Simulation summary

At the G0W0@ωB97X-D3(BJ)//ωB97X-D3(BJ) level, gaseous MoO2 (name: molybdenum dioxide) (remark: not checked against measurements) shows an electron binding energy of occupied level 1, numbered downward from the highest with degenerate levels taken together of 8.7 eV, an electron binding energy of occupied level 2, numbered downward from the highest with degenerate levels taken together of 8.8 eV, an electron binding energy of occupied level 3, numbered downward from the highest with degenerate levels taken together of 11.1 eV, an electron binding energy of occupied level 4, numbered downward from the highest with degenerate levels taken together of 12.0 eV, an electron binding energy of occupied level 5, numbered downward from the highest with degenerate levels taken together of 12.0 eV and an electron binding energy of occupied level 6, numbered downward from the highest with degenerate levels taken together of 12.4 eV.
At the binary-encounter-Bethe (BEB) theory on G0W0 levels//ωB97X-D3(BJ) level, gaseous Pd(allyl)2 (name: bis(allyl)palladium) (remark: not checked against measurements) shows a peak total electron-impact ionisation cross-section of 23.9 Å² and an electron energy at the peak of the ionisation cross section of 72 eV.
At the r²SCAN level, an O atom (bonded to 3 In and 1 Ga; 2.53 Å from the defect) at an O vacancy holding one H (charge -1; as H on metal; the missing O was bonded to 2 In and 1 Ga; nearest metals Ga at 1.9 Å, In at 2.1 Å, In at 2.3 Å, In at 3.2 Å and Ga at 3.3 Å) in non-crystalline In-Ga oxide of metal composition In:Ga = 2:1 (remark: not checked against measurements; a learned potential made the glass; metals trap two of the electrons, and in HSE06 such forms are almost never as stable as charge +1; without the cell's charged background, about 0.2 eV higher per unit of positive charge; with the core hole its sign may differ) shows an O 1s binding energy shift without final-state effects, relative to the O average in the defect-free film of 0.59 eV and a defect-induced initial-state shift in the O 1s binding energy of the same atom of 0.51 eV.
According to HISS, interstitial In near the interface in model 2 of a-SiO2 on a-InGaZnO4 (0.6 Å from interface 1 in a-SiO2, bonded to 6 O for q = +3 and to 6 O for q = +1) (remark: one site in one model; shallow levels aren't counted; includes a wider rearrangement of the stack) has a most stable defect charge state with the Fermi energy at the amorphous InGaZnO4 valence-band edge of 3 e and a stable charge state with the Fermi level at the conduction band minimum of a-InGaZnO4 of 1 e.
According to PBEsol on HSE06 geometries, Cr on Zr's site in monoclinic ZrO2 in P21/c (charge -2, spin 2, about C1 symmetry, nucleus: O with 3 Zr at 2.06 to 2.18 Å, 2.8 Å from the atom with the most spin) has a ¹⁷O hyperfine coupling (Axx + Ayy + Azz)/3 of -4.20 MHz, a ¹⁷O anisotropic HFCC A_aniso (A∥ = A_iso + 2A_aniso) of -0.85 MHz, a nuclear quadrupole coupling constant of ¹⁷O of 0.61 MHz and a Voronoi atomic spin population ρ of 0.028 electrons.
At the GGA-PBEsol level, diffusion of the pair of substitutional Ge and a vacancy on Al sites along the Σ3 (112)[1-10] symmetric tilt grain boundary in CsCl-type IrAl (remark: not checked against measurements) shows a segregation energy relative to the same defect in bulk IrAl (negative = favourable) of -0.23 eV.
At the r²SCAN level, Fe on Ga's site next to interstitial F in wurtzite GaN in P63mc (net spin 4 μB at charge 0 and 5 μB at charge -1) (remark: the same atoms are lower as another defect; such barriers missed their lab check, and real ones can be far lower) shows a classical electron-capture energy barrier from the crossing of the configuration-coordinate curves, initial charge 0 of 0.20 eV, an Eb (Marcus), electron capture, q = 0 of 0.25 eV and a Marcus barrier for hole capture in charge state -1 of 0.06 eV.
According to PBEsol on HSE06 geometries, Ca on Y's site next to Zr on Y's site in cubic Y2O3 in Ia-3 (charge -1, spin 1/2, on the Y site with 6 O at a mean 2.28 Å and the Y site with 6 O at a mean 2.28 Å, about C1 symmetry, nucleus: Y with 6 O at 2.24 to 2.39 Å, 3.8 Å from the atom with the most spin) (remark: hardly checked against measurements for such a metal; the orbital term is left out, and may be large; the isotropic part lacks core polarization) has a ⁸⁹Y isotropic hyperfine coupling constant of -17.0 MHz and an A_dip(⁸⁹Y) (A∥ = A_iso + 2A_dip) of -2.16 MHz.
According to HSE06 ΔSCF on r2SCAN+rVV10 geometries, a C atom (bonded to 3 H and N; C-N 1.44 Å; one of 2 alike) of intact adsorbed Ti(NMe2)4 on bare β-Si3N4(0001) (coverage 0.67 per nm²) (remark: its lab check passed, but had no case like this; the surface is metastable, as it has a lower form; at best metastable, as a reacted form is lower) has a BE(C 1s) relative to E_vac of the surface prior to adsorption (single-line experimental calibration) of 292.70 eV.
At the r2SCAN+rVV10 level, α-In2Se3-prototype monolayer AlGaS2Se (top to bottom S-Ga-Se-Al-S) (coherent P reversal, clamped lattice, initial state: fourfold metal bottom, sixfold top, s = path length in all-atom coordinates, polar form = fourfold metal below) (remark: not checked against measurements) shows an electrostatic potential offset of the upper vacuum from the lower vacuum at path coordinate s = 0.33 Å of -1.68 V, an electrostatic potential offset of the upper vacuum from the lower vacuum at path coordinate s = 0.72 Å of -1.55 V, an electrostatic potential offset of the upper vacuum from the lower vacuum at path coordinate s = 1.06 Å of -1.39 V, an electrostatic potential offset of the upper vacuum from the lower vacuum at path coordinate s = 1.46 Å of -1.09 V, an electrostatic potential offset of the upper vacuum from the lower vacuum at path coordinate s = 1.72 Å of -0.82 V and an electrostatic potential offset of the upper vacuum from the lower vacuum at path coordinate s = 2.07 Å of -0.34 V.
According to r2SCAN ΔSCF on r2SCAN+rVV10 geometries, a Sn atom (in C2H7O3Sn; bonded to 3 O, and to 2 O of the surface) of the adsorbed product of the step O-Sn(OMe)3* + H2O → O-Sn(OH)(OMe)2* + MeOH (earlier: Sn(OMe)4 monomer binds at O-H and loses OMe as MeOH) on amorphous InGaZnO4 with a surface OH density of 6.9 nm⁻² (surface concentration Γ = 0.86 nm⁻²) (remark: not checked against measurements; one small patch, and a learned potential made the glass; the surface is metastable, as it has a lower form; the product may have lower forms) has a core-level Sn 3d5/2 binding-energy shift (relative to Sn bonded to 4 O in gaseous Sn(OMe)4) of -1.07 eV, an initial-state part of the Sn 3d5/2 shift (relative to Sn bonded to 4 O in gaseous Sn(OMe)4) of -0.01 eV and a final-state (screening) part of the Sn 3d5/2 shift (relative to Sn bonded to 4 O in gaseous Sn(OMe)4) of -1.06 eV.
According to HSE06 on r2SCAN geometries, an In atom (bonded to 6 O; 3.12 Å from the defect) at interstitial H (charge -1; as H on metal; nearest metals In at 1.8 Å, In at 2.0 Å, Ga at 2.9 Å, In at 3.1 Å and In at 3.3 Å) in non-crystalline In-Ga oxide of metal composition In:Ga = 3:1 (remark: such values missed their lab check, which had only other elements; a learned potential made the glass; usually not the lowest form at this charge) has an indium-115 quadrupolar coupling C_Q of -167 MHz.
According to BEEF-vdW on rev-vdW-DF2 geometries, an ordered monolayer of the carboxylic acid C7H5F9O2 (R-COOH → RCOO* + ½ H2, R = 1H,1H,2H,2H-perfluorohexyl) on Rh(111) (clean surface) (2.68 molecules/nm², 1 per cell) (remark: not checked against measurements) has a reaction energy per molecule relative to the uncoated surface and gas-phase molecules (negative = favorable) of -1.05 eV and a WF of the uncoated surface of 5.36 eV.
According to r2SCAN on r2SCAN+rVV10 geometries, the reaction Si-OH + HBr → Si-Br + H2O of one molecule with one Si-OH bond in SiO2 (amorphous, Si:OH = 6:1, model formula Si36O75H6) (local environment of one typical 1.61 Å bond: 4 O around the attacked Si, 1 H and 1 Si on the leaving O, whose remaining bond makes 120° with that bond) (remark: the same calculation in r2SCAN+rVV10 missed its lab check on reaction energies; the glass is a bond-switching model) has a reaction energy (relative to the gas-phase molecule and pristine glass, by-product in the gas phase, negative if exothermic) of 0.57 eV.
According to G0W0@ωB97X-D3(BJ)//ωB97X-D3(BJ), gaseous ZnMe(hfac) (name: (hexafluoroacetylacetonato)(methyl)zinc) has an electron binding energy of occupied level 1, numbered downward from the highest with degenerate levels taken together of 10.2 eV.
According to r2SCAN with semicore states, an O atom (bonded to 1 Ga and 3 Zn at 1.85 to 2.14 Å) in non-crystalline Ga-Zn oxide of metal composition Ga:Zn = 1:5 (melt-quench model no. 6, without defects) (remark: such values missed their lab check; a learned potential made the glass) has a ¹⁷O NMR quadrupolar coupling parameter C_Q of -3.41 MHz.